Computed values

## a-SiO2 on a-InGaZnO4, In atom (bonded to 3 O at 2.03 to 2.18 Å and 1 In at 2.75 Å; 2.9 Å from the defect's centre; 1.1 Å into the amorphous InGaZnO4 from the interface) at an O vacancy with added H (charge +1; 1.3 Å into the amorphous SiO2 from the interface) in a stack
PBEsol ΔSCF on HSE06 geometries results
remark: atoms' shifts narrowly missed their lab check; one small model of the interface; includes a wider rearrangement of the stack; atoms move off their sites; the passivant doesn't stay bonded at the defect; a lower structure may be missing
In 3d binding energy shift with respect to the same atom without the defect: -0.18 eV
In 3d ΔBE, initial-state part (with defect minus without, same atom): 0.25 eV
final-state relaxation contribution to the In 3d BE shift vs. the same atom with no defect: -0.43 eV

## In-Zn-O in the amorphous phase (In:Zn at. ratio 2:1), In atom (neighbours O at 2.06, 2.12, 2.20 and 2.21 Å; H at 1.79 Å; nearest metal Zn at 3.25 Å; 1.79 Å from the defect) at an O vacancy holding one H (charge +1; as H on metal; the missing O was bonded to 4 In; nearest metals In at 2.1 Å, In at 2.2 Å, In at 2.4 Å, In at 2.8 Å and Zn at 3.7 Å)
LAK ΔSCF on r²SCAN geometries results
remark: not checked against measurements; a learned potential made the glass; the structure isn't a minimum in HSE06; without the cell's charged background, about 0.2 eV higher per unit of positive charge
E_B(In 3d) − ⟨E_B(In 3d, defect-free film)⟩: 0.22 eV

## In-Zn-O in the amorphous phase (In:Zn at. ratio 1:2), In atom (with a share of the trapped electrons; neighbours O at 2.15, 2.21, 2.28, 2.31 and 2.34 Å; nearest metal Zn at 2.74 Å; 1.95 Å from the defect) at an O vacancy (charge 0; the missing O was bonded to 3 In and 2 Zn; nearest metals Zn at 1.6 Å, In at 1.9 Å, In at 2.4 Å, Zn at 2.4 Å and In at 2.7 Å)
HSE06 ΔSCF on r²SCAN geometries results
remark: not checked against measurements; a learned potential made the glass; includes a lasting rearrangement of the glass
E_B(In 3d) − ⟨E_B(In 3d, defect-free film)⟩: -0.55 eV

## amorphous InGaZnO4 quenched at 270 K/ps, metal atom (of those within 4 Å) whose 1s level changes most at an O vacancy (charge +2)
HSE06 ΔSCF on r²SCAN geometries results
remark: not checked against measurements; a learned potential made the glass; without the cell's charged background, about 0.2 eV higher per unit of positive charge; some sites aren't minima in HSE06; some sites include a lasting rearrangement of the glass
In 3d core-level shift (CLS) averaged over 14 In sites and referenced to the mean In binding energy in the defect-free film: 0.45 eV
In 3d binding energy minus its mean value in the defect-free film (minimum over 14 In sites): 0.02 eV
In 3d core-level shift (CLS) from the mean In 3d BE of the defect-free film, maximum across the 14 sites that are In: 0.88 eV
average In 3d chemical shift for indium bonded to 5 O (8 sites, relative to the mean indium binding energy in the defect-free film): 0.33 eV

## amorphous In-Ga oxide (In:Ga = 2:1), In atom (with a share of the trapped electrons; neighbours O at 2.08, 2.15, 2.27 and 2.33 Å; nearest metal In at 2.83 Å; 1.94 Å from the defect) at an O vacancy (charge 0; the missing O was bonded to 2 In and 1 Ga; nearest metals In at 1.7 Å, In at 1.9 Å, Ga at 2.0 Å, In at 3.6 Å and In at 3.8 Å)
HSE06 ΔSCF on r²SCAN geometries results
remark: not checked against measurements; a learned potential made the glass
E_B(In 3d) − ⟨E_B(In 3d, defect-free film)⟩: -0.56 eV

## amorphous In-Ga-Zn oxide (In:Ga:Zn = 3:1:2), metal with a share of the trapped electrons at an O vacancy (charge 0)
HSE06 ΔSCF on r²SCAN geometries results
remark: not checked against measurements; a learned potential made the glass; some sites may ionize in a larger cell; some sites include a lasting rearrangement of the glass
In 3d core-level shift (CLS) averaged over 31 In sites and referenced to the mean In binding energy in the defect-free film: -0.41 eV
In 3d binding energy minus its mean value in the defect-free film (minimum over 31 In sites): -0.86 eV
In 3d core-level shift (CLS) from the mean In 3d BE of the defect-free film, maximum across the 31 sites that are In: 0.02 eV
1σ spread of the In 3d core-level binding-energy shift over 31 sites where that atom is In: 0.24 eV
average In 3d chemical shift for indium bonded to 3 O (6 sites, relative to the mean indium binding energy in the defect-free film): -0.46 eV
average In 3d chemical shift for indium bonded to 4 O (14 sites, relative to the mean indium binding energy in the defect-free film): -0.42 eV

## InP, yttrium atom occupying an indium lattice site, charge 0, atom: In with 4 P at 2.55 to 2.56 Å, 4.2 Å from the defect
HSE06 ΔSCF on r²SCAN geometries results
remark: such values missed their lab check, which had only other elements; one k-point can split like atoms by about 0.3 eV
In 3d core-level shift relative to the perfect crystal: 0.01 eV

## a-InGaZnO (In:Ga:Zn = 10:1:1), In atom (with a share of the trapped electrons; neighbours O at 2.14, 2.20, 2.22 and 2.35 Å; nearest metal In at 2.92 Å; 1.78 Å from the defect) at an O vacancy with one H 2.1 Å away (charge -1; as H on metal; the missing O was bonded to 3 In and 1 Zn; the metals nearest to the vacant site are In at 1.6 Å, In at 1.8 Å, Zn at 2.4 Å, In at 2.8 Å and In at 3.5 Å)
r²SCAN ΔSCF results
remark: not checked against measurements; a learned potential made the glass; it may ionize in a larger cell; metals trap two of the electrons, and in HSE06 such forms are almost never as stable as charge +1; without the cell's charged background, about 0.2 eV higher per unit of positive charge
E_B(In 3d) − ⟨E_B(In 3d, defect-free film)⟩: -0.25 eV

## In-Ga-O in the amorphous phase (In:Ga at. ratio 3:1), In atom (neighbours O at 2.12, 2.12, 2.14, 2.14 and 2.18 Å; nearest metal Ga at 3.27 Å; 2.84 Å from the defect) at interstitial H (charge +1; as a hydroxyl; nearest metals In at 2.4 Å, In at 2.6 Å, Ga at 2.8 Å, In at 2.8 Å and In at 3.0 Å)
LAK ΔSCF on r²SCAN geometries results
remark: not checked against measurements; a learned potential made the glass; includes a lasting rearrangement of the glass; without the cell's charged background, about 0.2 eV higher per unit of positive charge
E_B(In 3d) − ⟨E_B(In 3d, defect-free film)⟩: 0.03 eV

## amorphous In-Ga-Zn oxide (In:Ga:Zn = 5:1:6), In atom (neighbours O at 2.12, 2.15, 2.15, 2.18 and 2.34 Å; nearest metal Zn at 2.99 Å), defect-free, quenched sample 6
LAK ΔSCF on r²SCAN geometries results
remark: not checked against measurements; a learned potential made the glass
E_B(In 3d) − ⟨E_B(In 3d, defect-free film)⟩: -0.04 eV

## a-InGaZnO (In:Ga:Zn = 1:4:1), In atom (neighbours O at 2.12, 2.13, 2.16 and 2.27 Å; H at 1.77 Å; nearest metal Ga at 3.17 Å; 1.77 Å from the defect) at an O vacancy holding two H (charge 0; as two H on metals; the missing O was bonded to 1 In, 1 Ga and 1 Zn; nearest metals Ga at 1.7 Å, Zn at 2.1 Å, In at 2.3 Å, Ga at 3.3 Å and Ga at 3.7 Å)
HSE06 ΔSCF on r²SCAN geometries results
remark: not checked against measurements; a learned potential made the glass
E_B(In 3d) − ⟨E_B(In 3d, defect-free film)⟩: 0.03 eV

## a-InGaZnO (In:Ga:Zn = 2:1:2), In atom (neighbours O at 2.06, 2.08, 2.10, 2.15 and 2.26 Å; nearest metal Zn at 3.05 Å; 2.67 Å from the defect) at interstitial H (charge +1; as a hydroxyl; nearest metals Zn at 2.5 Å, In at 2.6 Å, In at 2.7 Å, Zn at 2.9 Å and In at 3.1 Å)
r²SCAN ΔSCF results
remark: not checked against measurements; a learned potential made the glass; without the cell's charged background, about 0.2 eV higher per unit of positive charge
E_B(In 3d) − ⟨E_B(In 3d, defect-free film)⟩: 0.14 eV

## a-Al2O3 on a-InGaZnO4, In atom (bonded to 5 O at 2.04 to 2.46 Å; 2.9 Å from the defect's centre; 1.0 Å into the amorphous InGaZnO4 from the interface) at an O vacancy with added H (charge +3; 1.6 Å into the amorphous InGaZnO4 from the interface) in a stack
HSE06 ΔSCF results
remark: atoms' shifts narrowly missed their lab check; one small model of the interface; includes a wider rearrangement of the stack; an unsure alignment; atoms move off their sites; the passivant doesn't stay bonded at the defect
In 3d binding energy shift with respect to the same atom without the defect: 0.63 eV

## a-InGaZnO (In:Ga:Zn = 3:1:1), In atom (with a share of the trapped electrons; neighbours O at 2.12, 2.17 and 2.33 Å; nearest metal Zn at 2.62 Å; 2.9 Å from the defect) at interstitial H (charge -1; as a hydroxyl; nearest metals Zn at 2.5 Å, Ga at 2.7 Å, In at 2.7 Å, Zn at 2.7 Å and In at 2.9 Å)
r²SCAN ΔSCF results
remark: not checked against measurements; a learned potential made the glass; it may ionize in a larger cell; metals trap two of the electrons, and in HSE06 such forms are almost never as stable as charge +1; without the cell's charged background, about 0.2 eV higher per unit of positive charge
E_B(In 3d) − ⟨E_B(In 3d, defect-free film)⟩: -0.58 eV